Relaxed structures from a DFT study of an ordered monolayer of the thiol C18H38S (R-SH → RS* + ½ H2, R = octadecyl) on bare W(110)

They can include metastable forms, forms that only their symmetry keeps from distorting, and reference structures, such as a clean host or a free molecule. Many lattices were held, and may come from another functional. Learned potentials proposed many of the starting structures, and made any amorphous part.

A slab (18 C, 37 H, 1 S and 12 W atoms), relaxed in rev-vdW-DF2 with the first 6 atoms held:
68
Lattice="0.9126 5.1624 0 -3.6504 2.5812 0 0 0 48" pbc="T T F"
W -1.825 1.291 1
W -2.738 3.872 1
W 0 3.872 1
W 0 0 3.235
W -0.913 2.581 3.235
W -1.825 5.162 3.235
W -2.727 3.891 5.474
W 0 3.872 5.487
W -0.927 6.437 5.473
W 0.003 0.029 7.656
W -0.94 2.566 7.654
W -1.834 5.171 7.768
S 0.184 3.737 9.424
H -3.122 2.963 11.219
C 0.252 3.756 11.295
H 0.309 2.7 11.611
H -0.728 4.161 11.593
H -1.29 6.679 11.645
C -2.256 7.192 11.816
H -2.166 4.158 13.328
C -2.452 7.518 13.301
H 0.225 5.451 13.425
H -1.287 2.705 13.818
C -2.263 3.221 13.911
H -2.537 6.577 13.88
C -2.527 3.569 15.375
H -1.297 5.35 15.417
H 0.154 1.517 15.455
H -0.462 3.887 15.945
H -2.649 2.635 15.959
C -1.43 4.423 16.01
H -1.39 1.404 17.509
C -1.713 4.79 17.465
H -2.68 5.328 17.527
H 0.349 5.102 18.045
H -1.851 3.864 18.057
C -0.617 5.642 18.103
H -0.584 2.63 19.608
C -0.905 6.013 19.557
H -1.871 6.552 19.615
H -3.405 3.745 20.136
C -0.721 1.702 20.198
H -1.045 5.088 20.151
C -1.008 2.063 21.655
H -1.973 2.604 21.718
H 0.228 3.841 21.72
H -1.148 1.134 22.241
H -2.594 4.95 22.233
C 0.09 2.908 22.301
C -0.196 3.255 23.761
H -1.163 3.791 23.829
H -2.618 7.619 23.844
H -0.334 2.32 24.339
H -1.785 6.146 24.349
C -2.754 6.68 24.418
C 0.602 4.433 25.88
H -0.367 4.965 25.947
H -2.738 3.637 25.982
H 0.465 3.493 26.449
H -1.903 2.164 26.481
C -2.874 2.694 26.549
C -3.172 3.021 28.013
H -0.492 0.968 28.076
H -1.936 4.817 28.135
H -2.393 7.242 28.577
H -1.113 3.337 28.668
C -2.082 3.865 28.672
H -2.329 4.104 29.718

A slab (18 C, 37 H, 1 S and 12 W atoms), relaxed in rev-vdW-DF2 with the first 6 atoms held:
68
Lattice="0.9126 5.1624 0 -3.6504 2.5812 0 0 0 48" pbc="T T F"
W -1.825 1.291 1
W -2.738 3.872 1
W 0 3.872 1
W 0 0 3.235
W -0.913 2.581 3.235
W -1.825 5.162 3.235
W -1.816 1.295 5.472
W -2.735 3.868 5.491
W 0.005 3.867 5.485
W -0.911 2.556 7.678
W -1.81 5.152 7.69
W -2.736 7.715 7.685
S -3.122 4.22 9.528
H -0.373 3.598 10.613
C -0.095 2.612 11.024
H -0.998 2.098 11.396
H -1.695 5.575 11.525
C -2.632 5.308 12.052
H -2.453 4.325 12.53
H 0.58 4.766 12.613
C -2.921 6.372 13.117
H -1.758 1.543 13.632
H -0.226 3.564 13.63
C -1.802 6.496 14.152
H -3.1 3.396 14.692
H -1.659 5.521 14.659
C -2.969 2.419 15.199
H -0.892 2.731 15.729
H 0.632 4.798 15.712
C -1.855 2.533 16.241
H -1.727 1.557 16.749
H -2.234 4.597 16.778
C -2.106 3.62 17.286
H -3.07 3.422 17.796
H -0.03 3.931 17.82
C -0.994 3.734 18.329
H -0.868 2.758 18.838
H -1.376 5.797 18.864
C -1.248 4.821 19.373
H -2.211 4.623 19.883
H 0.827 5.135 19.908
C -0.137 4.938 20.417
H -1.432 1.838 20.95
H -0.009 3.963 20.927
C -0.392 6.026 21.46
H -2.881 3.759 21.998
H -1.356 5.827 21.968
C -0.195 0.98 22.505
H -0.579 3.043 23.038
H 0.844 5.167 23.016
C -0.452 2.068 23.548
H -1.417 1.869 24.054
H -2.03 4.965 24.091
C -2.996 4.766 24.596
H -2.87 3.791 25.105
H 0.28 4.248 25.126
C 0.392 3.272 25.637
H -0.581 3.081 26.129
H -1.188 6.131 26.207
C -2.165 5.963 26.7
H -3.427 2.877 27.181
H -2.07 4.996 27.231
C -2.418 7.076 27.717
H 0.256 4.326 28.207
H -1.252 2.212 28.321
C -2.238 2.026 28.78
H -1.245 6.258 29.366
H -2.442 2.848 29.484

A slab (18 C, 37 H, 1 S and 12 W atoms), relaxed in rev-vdW-DF2 with the first 6 atoms held:
68
Lattice="0.9126 5.1624 0 -3.6504 2.5812 0 0 0 48" pbc="T T F"
W -1.825 1.291 1
W -2.738 3.872 1
W 0 3.872 1
W 0 0 3.235
W -0.913 2.581 3.235
W -1.825 5.162 3.235
W -2.736 3.863 5.477
W 0.009 3.875 5.472
W -0.911 6.45 5.49
W -0.892 2.579 7.682
W -1.822 5.137 7.676
W -2.726 7.728 7.679
S -2.207 1.575 9.485
H -0.179 0.2 10.891
C -2.884 2.258 11.11
H -1.696 4.049 11.07
H -0.858 2.639 11.727
C -1.833 3.165 11.723
H -2.182 6.53 11.727
C -2.185 3.591 13.15
H -3.145 4.142 13.153
H -0.941 5.367 13.205
H -2.356 2.687 13.769
H -0.136 3.9 13.765
C -1.099 4.446 13.801
C -1.412 4.818 15.249
H -1.099 1.44 15.328
H -2.379 5.358 15.292
H -1.562 3.892 15.839
H 0.644 5.133 15.847
C -0.326 5.667 15.906
C -0.625 6.01 17.364
H -1.596 6.54 17.427
H -0.32 2.635 17.451
H -0.76 5.073 17.94
C -0.452 1.696 18.024
H -3.131 3.748 17.956
C -0.747 2.031 19.485
H -1.718 2.56 19.553
H 0.474 3.817 19.572
H -0.879 1.091 20.057
C 0.34 2.878 20.145
H -2.34 4.928 20.078
C 0.045 3.213 21.606
H -3.296 2.418 21.698
H -0.925 3.745 21.673
H -0.09 2.274 22.178
H -1.547 6.108 22.199
C -2.517 6.639 22.268
C -2.812 6.969 23.731
H -2.509 3.596 23.83
H -0.133 4.917 23.799
H -1.667 2.125 24.324
H -2.945 6.028 24.299
C -2.639 2.652 24.396
H -0.257 0.921 25.93
C -2.935 2.975 25.86
H -1.723 4.766 25.97
H -2.155 7.193 26.423
H -0.878 3.295 26.455
C -1.851 3.819 26.531
C -2.145 4.135 27.998
H -3.116 4.661 28.068
H -0.912 5.931 28.124
H -2.275 3.19 28.556
H -0.085 4.45 28.644
C -1.053 4.976 28.657
H -1.295 5.209 29.706

A slab (36 C, 74 H, 2 S and 28 W atoms), relaxed in rev-vdW-DF2 with the first 14 atoms held:
140
Lattice="4.563 10.3248 0 -3.6504 2.5812 0 0 0 48" pbc="T T F"
W -1.825 1.291 1
W -2.738 3.872 1
W 0 3.872 1
W -0.913 6.453 1
W 1.825 6.453 1
W 0.913 9.034 1
W 3.65 9.034 1
W 0 0 3.235
W -0.913 2.581 3.235
W -1.825 5.162 3.235
W 0.913 5.162 3.235
W 0 7.744 3.235
W 2.738 7.744 3.235
W 1.825 10.325 3.235
W 0.007 3.859 5.436
W -2.734 3.878 5.494
W -0.912 6.451 5.509
W 1.824 6.455 5.494
W 0.907 9.024 5.494
W 3.658 9.042 5.474
W 2.737 11.611 5.489
W -1.835 5.168 7.649
W -3.635 2.581 7.679
W -0.873 2.586 7.69
W 0.901 5.111 7.685
W 0.011 7.73 7.74
W 2.762 7.759 7.681
W 1.843 10.315 7.7
S -2.232 1.648 9.512
S 1.481 6.654 9.457
H 0.542 1.854 10.613
C -2.937 2.341 11.126
H 0.51 8.967 11.116
H 4.187 9.913 11.071
H -1.504 3.958 11.182
H -0.046 6.534 11.311
C 1.003 6.874 11.259
C -2.587 3.802 11.355
H 2.216 8.642 11.42
C 1.193 8.314 11.693
H 1.641 6.173 11.825
H 2.054 12.022 11.911
H 0.305 3.747 12.41
C 0.688 1.644 12.781
H -1.678 5.969 12.876
H -0.379 1.405 12.964
H 0.457 10.595 13.035
C 0.918 3.125 13.09
C 0.974 8.506 13.196
H 2.176 10.291 13.325
H -2.391 3.612 13.505
H -0.043 8.166 13.473
C 1.158 9.962 13.615
H 1.675 7.861 13.761
H 0.031 5.535 14.27
C 0.593 3.461 14.548
H 1.741 5.295 14.648
H -0.439 3.125 14.776
C 0.721 4.943 14.901
H 4.058 9.721 14.862
C 0.955 10.224 15.104
H 1.253 2.869 15.211
H 2.129 12.038 15.161
H -0.055 9.88 15.406
C 1.117 11.7 15.464
H 1.669 9.615 15.692
H -0.166 7.298 16.127
C 0.443 5.235 16.377
H 1.556 7.088 16.456
H -0.57 4.867 16.639
H -0.579 1.164 16.671
C 0.551 6.716 16.738
C 0.909 12.001 16.945
H -2.505 3.508 16.978
H 1.144 4.651 17.004
C 0.137 0.578 17.281
H 3.554 9.069 17.253
H 1.629 11.415 17.548
H -0.299 9.068 17.971
C 0.307 7.004 18.22
H 1.425 8.855 18.285
H -0.674 2.95 18.488
H -0.698 6.635 18.506
C 0.422 8.485 18.577
C -0.083 0.885 18.76
H 1.051 2.727 18.798
H 1.024 6.421 18.83
C 0.046 2.369 19.098
H 3.476 10.851 19.063
H -3.013 2.887 19.368
H 3.247 8.262 19.803
C 0.192 8.778 20.06
H 1.319 10.624 20.119
H -0.777 4.735 20.314
H -0.813 8.414 20.354
C 0.314 10.26 20.412
C -0.181 2.67 20.578
H 0.947 4.515 20.63
H 0.911 8.194 20.666
H -1.184 2.306 20.876
C -0.058 4.153 20.924
H 0.54 2.09 21.186
H 3.154 10.047 21.638
C 0.083 10.557 21.892
H 1.225 12.394 21.952
H -0.875 6.516 22.151
H 2.725 7.621 22.184
C 3.868 9.457 22.245
C -0.291 4.446 22.404
H 0.845 6.284 22.48
H 0.795 9.968 22.502
H -1.297 4.083 22.694
C -0.165 5.925 22.762
H 0.424 3.859 23.012
H -1.474 1.504 23.486
C 3.641 9.748 23.727
H 0.244 1.245 23.806
H -0.958 8.291 24.002
H 2.628 9.404 24.016
C -0.77 0.9 24.092
C -0.409 6.21 24.243
H 0.754 8.029 24.348
H 0.696 11.727 24.332
H -1.424 5.861 24.519
C -0.264 7.684 24.616
H 0.291 5.607 24.853
H -1.503 3.299 25.349
C -1.003 1.187 25.576
H 0.209 2.995 25.715
C -0.819 2.661 25.933
H 2.647 7.5 25.867
H 2.539 11.187 25.851
C -0.519 7.965 26.097
H -0.315 0.567 26.18
H 0.701 9.764 26.261
H 2.105 5.061 26.356
C -0.334 9.438 26.462
H 0.158 7.341 26.708
H -1.013 2.85 27.001
H 3.107 7.045 27.526

A slab (36 C, 74 H, 2 S and 28 W atoms), relaxed in rev-vdW-DF2 with the first 14 atoms held:
140
Lattice="-9.1259 2.5812 0 -0.9126 -5.1624 0 0 0 48" pbc="T T F"
W -2.738 -3.872 1
W -9.126 -1.291 1
W -6.388 -1.291 1
W -3.65 -1.291 1
W -0.913 -1.291 1
W -7.301 1.291 1
W -4.563 1.291 1
W -7.301 -2.581 3.235
W -4.563 -2.581 3.235
W -1.825 -2.581 3.235
W -8.213 0 3.235
W -5.476 0 3.235
W -2.738 0 3.235
W 0 0 3.235
W -2.729 -3.871 5.481
W -9.125 -1.286 5.487
W -6.389 -1.29 5.5
W -3.652 -1.295 5.492
W -0.925 -1.298 5.476
W -7.296 1.314 5.472
W -4.564 1.273 5.48
W -7.257 -2.619 7.706
W -4.557 -2.584 7.702
W -1.824 -2.575 7.663
W -8.212 0.006 7.682
W -5.511 0.024 7.696
W -2.713 0.028 7.722
W -0.035 -0.021 7.708
S -8.704 -1.578 9.427
S -4.112 -0.977 9.466
H -0.536 -1.923 10.801
H -5.376 1.154 11.089
H -5.576 -1.383 11.292
C -8.737 -1.232 11.264
C -4.61 -0.852 11.257
H -1.637 -3.099 11.546
H -7.703 -0.925 11.494
C -0.603 -2.703 11.587
H -4.629 -4.101 11.706
H -8.961 -2.187 11.768
H -3.862 -1.442 11.813
C -4.711 0.577 11.762
H -1.313 -0.203 12.463
C -9.441 0.517 12.95
H -8.404 0.908 12.942
H -6.866 -2.511 13.097
H -6.245 0.136 13.224
C -5.247 0.612 13.198
C -1.271 -0.925 13.304
H -2.299 -1.324 13.413
H -9.469 -0.248 13.749
C -6.263 -3.14 13.78
H -5.257 -2.676 13.812
H -4.605 -0.011 13.852
H -2.808 -3.508 14.131
H -9.888 -2.373 14.476
C -0.874 -0.198 14.589
C -2.741 -4.23 14.97
H -7.633 -1.076 15.028
H -2.849 0.523 15.097
H -6.97 1.573 15.142
C -6.889 -3.103 15.174
H -0.818 -0.926 15.422
C -7.036 -1.687 15.734
H -3.367 -1.645 15.794
H -6.041 -1.202 15.781
H -5.369 1.447 15.87
H -1.315 -3.08 16.123
C -2.335 -3.494 16.245
C -3.298 -2.371 16.629
H -4.317 -2.787 16.751
H -8.398 0.402 16.965
H -2.267 -4.219 17.081
H -8.688 -2.12 17.063
C -7.69 -1.642 17.115
H -3.914 0.218 17.464
C -7.832 -0.228 17.681
H -7.101 -2.26 17.822
H -1.872 -1.229 17.787
H -6.831 0.24 17.759
C -2.894 -1.639 17.907
C -3.85 -0.512 18.295
H -4.872 -0.922 18.416
H -2.829 -2.367 18.74
H -9.545 -0.603 18.947
H -9.079 1.905 18.942
C -8.522 -0.189 19.044
H -5.334 -3.073 19.136
H -2.412 0.607 19.463
C -3.441 0.212 19.577
H -7.991 -0.864 19.744
C -8.595 1.21 19.657
H -7.569 1.601 19.8
C -5.296 -3.812 19.961
H -5.414 0.955 20.058
H -3.392 -0.517 20.409
H -1.267 -1.655 20.824
H -5.855 -1.209 20.819
H -1.5 -4.358 20.946
C -9.346 1.249 20.987
H -3.87 -2.717 21.17
C -4.905 -3.105 21.258
C -5.849 -1.962 21.631
H -6.885 -2.351 21.689
C -0.21 0.043 21.656
H -8.907 0.505 21.679
H -9.202 -2.247 21.876
H -4.88 -3.842 22.084
H -6.45 0.616 22.528
H -2.088 -0.155 22.704
H -2.218 -2.919 22.948
H -4.46 -0.888 22.898
C -1.035 0.095 22.941
C -5.495 -1.282 22.953
C -6.451 -0.149 23.33
H -7.486 -0.542 23.371
C -1.901 -3.714 23.65
H -0.687 -0.695 23.633
H -5.486 -2.037 23.763
H -0.852 -3.477 23.921
H -8.009 -2.747 24.248
H -3.816 -3.919 24.62
H -5.075 0.898 24.621
C -6.111 0.513 24.665
C -2.775 -3.663 24.902
H -3.047 -1.515 24.896
C -7.066 1.646 25.038
H -8.094 1.269 25.171
H -6.114 -0.255 25.461
H -2.454 -4.453 25.608
C -2.768 -2.311 25.613
H -1.736 -2.074 25.941
H -7.679 -3.023 25.977
H -4.739 -2.472 26.482
C -3.707 -2.255 26.819
H -3.962 -0.088 26.868
H -3.444 -3.064 27.525
C -3.675 -0.91 27.543
H -2.662 -0.689 27.919
H -4.36 -0.894 28.404

A slab (36 C, 74 H, 2 S and 28 W atoms), relaxed in rev-vdW-DF2 with the first 14 atoms held:
140
Lattice="0 7.7436 0 -6.3882 2.5812 0 0 0 48" pbc="T T F"
W -1.825 1.291 1
W -5.476 3.872 1
W -2.738 3.872 1
W 0 3.872 1
W -3.65 6.453 1
W -0.913 6.453 1
W -4.563 9.034 1
W 0 0 3.235
W -3.65 2.581 3.235
W -0.913 2.581 3.235
W -4.563 5.162 3.235
W -1.825 5.162 3.235
W -5.476 7.744 3.235
W -2.738 7.744 3.235
W -1.801 1.306 5.459
W -5.483 3.863 5.48
W -2.746 3.875 5.516
W -6.365 6.446 5.524
W -0.916 6.427 5.473
W -3.646 6.458 5.482
W -4.56 9.032 5.492
W -2.714 7.747 7.632
W -3.613 2.555 7.677
W -0.987 2.623 7.709
W -1.78 5.138 7.712
W -5.515 7.79 7.726
W -6.363 10.29 7.687
W -4.523 5.102 7.787
S -6.069 4.148 9.444
S -4 6.856 9.426
H -1.468 6.104 10.668
H -3.985 3.088 11.045
H -2.597 4.847 11.197
C -3.426 6.84 11.195
C -5.926 4.002 11.291
C -2.268 5.882 11.405
H -3.141 7.889 11.38
H -5.273 9.698 11.465
H -0.552 1.161 11.639
H -5.677 5.014 11.649
C -4.882 2.966 11.685
H -4.3 6.589 11.82
H -6.213 7.599 12.42
C -1.713 5.988 12.828
H -2.596 2.057 12.886
H -1.092 3.923 12.992
H -1.283 6.997 12.983
C -0.657 4.931 13.146
C -4.478 3.086 13.16
H -4.056 4.093 13.34
H -3.908 8.765 13.466
C -3.459 2.026 13.583
H -2.539 5.898 13.561
H -5.375 3.013 13.806
H -4.66 6.554 14.252
C -0.124 5.047 14.573
H -1.099 1.118 14.714
H -6.04 8.621 14.71
H -5.99 5.542 14.828
C -2.954 2.187 15.017
C -5.516 6.536 14.956
H -2.489 3.185 15.136
H -0.975 5.022 15.282
H -2.422 7.851 15.302
C -1.953 1.104 15.421
H -3.815 2.17 15.715
H -3.146 5.593 16.071
C -4.994 6.673 16.385
H -5.968 2.75 16.523
H -4.521 7.666 16.509
H -4.476 4.589 16.66
C -1.427 1.247 16.849
C -4 5.582 16.779
H -0.952 2.241 16.971
H -5.849 6.66 17.09
H -0.905 6.906 17.116
C -0.429 7.899 17.236
H -2.279 1.232 17.558
H -1.624 4.651 17.887
C -3.474 5.728 18.205
H -3 6.722 18.324
H -4.44 9.534 18.331
H -2.95 3.645 18.481
C -2.476 4.639 18.597
C -6.283 2.874 18.661
H -5.805 3.866 18.782
H -4.325 5.716 18.914
H -5.765 8.532 18.93
C -5.287 9.524 19.046
H -0.744 8.025 19.374
H -0.09 3.721 19.707
C -1.946 4.787 20.023
H -1.478 5.784 20.139
H -2.899 8.596 20.143
H -1.411 2.708 20.301
C -0.942 3.705 20.416
C -4.75 1.924 20.469
H -4.278 2.919 20.586
H -2.797 4.772 20.733
H -4.217 7.586 20.746
C -3.747 8.582 20.857
H -5.598 9.653 21.183
H -4.941 5.381 21.537
C -0.415 3.86 21.842
H -6.341 7.44 21.957
H -1.353 7.673 21.975
H -6.258 4.365 22.134
C -5.795 5.365 22.244
C -3.213 8.737 22.28
H -2.745 1.991 22.391
H -1.267 3.842 22.551
H -2.674 6.659 22.566
C -2.208 7.657 22.68
H -4.063 8.725 22.991
H -3.407 4.473 23.398
C -5.275 5.534 23.671
H -4.811 6.534 23.776
H -6.216 9.328 23.849
H -4.733 3.461 23.981
C -4.272 4.462 24.093
C -1.692 7.817 24.11
H -1.218 1.068 24.221
H -6.131 5.527 24.374
H -1.168 5.737 24.398
C -0.702 6.732 24.53
H -2.552 7.815 24.808
H -1.897 3.54 25.274
C -3.769 4.631 25.527
H -3.302 5.628 25.634
H -4.747 8.349 25.728
H -3.236 2.546 25.888
C -2.776 3.546 25.942
C -0.22 6.879 25.974
H -6.136 2.709 26.099
H -4.633 4.629 26.217
H -6.098 7.369 26.335
C -5.628 8.364 26.392
H -1.095 6.873 26.65
H -2.412 3.695 26.971
H -5.268 8.509 27.422

A slab (18 C, 37 H, 1 S and 16 W atoms), relaxed in rev-vdW-DF2 with the first 8 atoms held:
72
Lattice="-5.4756 0 0 -0.9126 -5.1624 0 0 0 48" pbc="T T F"
W -5.476 -3.872 1
W -2.738 -3.872 1
W -3.65 -1.291 1
W -0.913 -1.291 1
W -4.563 -2.581 3.235
W -1.825 -2.581 3.235
W -2.738 0 3.235
W 0 0 3.235
W -5.476 -3.874 5.484
W -2.738 -3.872 5.505
W -3.647 -1.266 5.471
W -0.929 -1.306 5.476
W -4.555 -2.563 7.671
W -1.865 -2.545 7.682
W -2.697 -0.028 7.729
W -0.052 -0.013 7.708
S -5.113 -4.115 9.413
H -0.694 -1.896 10.765
C -5.328 -3.815 11.241
H -1.897 -3.132 11.153
C -0.905 -2.74 11.453
H -4.332 -3.497 11.593
H -5.586 -4.789 11.692
H -1.722 -0.285 12.312
C -0.94 -2.216 12.89
H -2.958 -1.418 12.869
C -1.928 -1.063 13.075
H -5.402 -1.866 13.169
H -1.181 -3.034 13.596
H -3.557 -3.674 13.901
H -4.775 -4.785 14.538
C -1.858 -0.445 14.471
C -3.732 -4.439 14.683
H -0.822 -0.099 14.658
H -2.052 -1.226 15.232
H -4.439 -1.883 15.472
C -3.595 -3.788 16.059
H -2.555 -3.425 16.185
H -5.605 -2.995 16.195
C -4.563 -2.627 16.283
H -3.742 -4.55 16.848
H -5.268 -0.052 17.034
C -4.381 -1.934 17.632
H -3.343 -1.551 17.708
H -0.923 -1.17 17.803
C -5.361 -0.784 17.86
H -4.486 -2.676 18.448
H -1.5 -3.357 18.598
H -5.035 -4.841 19.247
C -5.158 -0.069 19.195
H -2.615 -4.479 19.384
C -1.579 -4.086 19.428
H -5.243 -0.801 20.022
H -2.277 -1.492 20.172
C -1.367 -3.367 20.76
H -5.807 -2.973 20.801
H -3.386 -2.619 20.958
C -2.351 -2.224 21
H -1.442 -4.098 21.588
H -3.952 -4.79 21.749
C -2.138 -1.507 22.333
H -1.103 -1.113 22.374
H -4.157 -0.754 22.524
C -3.121 -0.364 22.573
H -2.214 -2.237 23.161
H -4.742 -2.926 23.326
C -3.827 -4.816 23.911
H -2.79 -4.433 23.958
H -5.85 -4.042 24.149
C -4.812 -3.671 24.134
H -3.003 -0.39 24.73
H -4.628 -3.151 25.087

A slab (18 C, 37 H, 1 S and 16 W atoms), relaxed in rev-vdW-DF2 with the first 8 atoms held:
72
Lattice="5.4756 0 0 -1.8252 5.1624 0 0 0 48" pbc="T T F"
W 0.913 1.291 1
W 3.65 1.291 1
W 0 3.872 1
W 2.738 3.872 1
W 0 0 3.235
W 2.738 0 3.235
W -0.913 2.581 3.235
W 1.825 2.581 3.235
W 0.923 1.286 5.443
W 3.653 1.29 5.511
W 0.001 3.871 5.511
W 2.735 3.874 5.489
W 0.035 0.015 7.697
W 2.703 0.027 7.75
W 1.818 2.543 7.704
W -0.875 2.554 7.668
S 2.359 4.152 9.417
H -0.961 3.052 10.737
C 2.742 4.171 11.243
H 4.957 0.025 11.412
H 3.281 2.107 11.59
C 3.772 3.098 11.563
H 1.788 4.04 11.778
H 0.695 2.071 12.369
H -0.419 4.341 12.77
C -0.958 3.378 12.871
C 0.034 2.273 13.238
H 4.957 1.33 13.421
H 3.8 3.519 13.702
H 2.53 1.281 13.977
H 1.447 3.543 14.276
C 0.887 2.605 14.463
C 1.867 1.493 14.841
H 1.304 0.556 15.025
H 0.224 2.818 15.325
H 4.355 0.484 15.588
H 3.284 2.755 15.886
C 2.719 1.82 16.068
C 3.692 0.703 16.45
H 1.299 4.933 16.637
H 2.053 2.035 16.928
H -1.118 4.859 17.195
H -0.364 1.966 17.489
C 4.546 1.031 17.675
C -1.781 5.078 18.057
H 3.128 4.144 18.244
H 3.883 1.249 18.536
H 0.713 4.075 18.807
H 1.462 1.18 19.096
C 0.898 0.245 19.282
C 0.048 4.293 19.666
H -0.517 3.359 19.854
H 0.234 0.462 20.142
H 2.543 3.298 20.432
H 3.286 0.4 20.706
C 0.897 4.628 20.893
C 1.872 3.517 21.286
H 1.308 2.582 21.472
H 0.229 4.847 21.749
H 4.366 2.532 22.071
H 3.273 4.794 22.33
C 2.712 3.858 22.517
C 3.689 2.753 22.921
H 3.129 1.817 23.111
H 2.039 4.077 23.369
H 0.712 1.754 23.721
H -0.395 4.037 23.966
C -0.952 3.1 24.155
C 0.022 1.989 24.549
H 4.958 1.061 24.801
H 3.845 3.317 25.001
H 0.631 2.271 25.423

A slab (18 C, 37 H, 1 S and 16 W atoms), relaxed in rev-vdW-DF2 with the first 8 atoms held:
72
Lattice="3.6504 5.1624 0 -3.6504 2.5812 0 0 0 48" pbc="T T F"
W -1.825 1.291 1
W 0.913 1.291 1
W 0 3.872 1
W 2.738 3.872 1
W 0 0 3.235
W -0.913 2.581 3.235
W 1.825 2.581 3.235
W 0.913 5.162 3.235
W -0.912 6.45 5.423
W -1.823 1.296 5.513
W 0.909 1.293 5.496
W -0.004 3.869 5.512
W -1.79 5.196 7.658
W 0.921 5.162 7.651
W -0.013 7.707 7.658
W -0.916 2.579 7.812
S 0.711 1.428 9.42
H 0.297 6.853 10.882
C 0.678 1.184 11.295
H 2.546 5.139 11.511
H -1.909 3.772 11.584
C -0.009 7.615 11.629
H 0.183 2.076 11.716
H 0.04 5.032 12.524
C 0.338 7.109 13.031
H -2.21 1.887 13.132
C -0.263 5.735 13.327
H -1.368 5.795 13.279
H 0.002 0.092 13.797
H -0.125 3.087 14.176
H 1.269 5.121 14.725
C 0.163 5.172 14.682
H -1.523 3.84 14.955
C -0.417 3.791 14.982
H -0.136 5.876 15.483
H -0.274 1.142 15.84
C 0.034 3.227 16.329
H 1.141 3.172 16.352
H -1.656 1.908 16.632
C -0.55 1.852 16.646
H -0.247 3.937 17.133
H -0.397 6.949 17.508
C -0.085 1.292 17.99
H -2.629 3.816 18.002
H 1.877 5.135 18.307
C 2.983 5.079 18.314
H -0.358 2.004 18.795
H -0.501 5.014 19.181
C -0.194 7.104 19.657
H 0.912 7.051 19.663
H 1.772 3.2 19.98
C -0.771 5.728 19.985
H 3.185 5.235 20.461
H -0.59 3.084 20.862
H 0.812 5.128 21.335
C -0.295 5.177 21.329
H -1.974 3.848 21.652
C -0.867 3.8 21.662
H -0.568 5.891 22.131
H -0.666 1.158 22.552
H 0.712 3.213 23.021
C -0.395 3.256 23.01
H -2.067 1.916 23.318
C -0.96 1.876 23.344
H -0.676 3.97 23.81
H 2.875 4.383 24.259
C -0.503 1.341 24.702
H 0.602 1.303 24.723
H 1.471 5.147 25.037
C 2.573 5.123 25.021
H -0.797 2.058 25.491
H 2.917 4.754 26
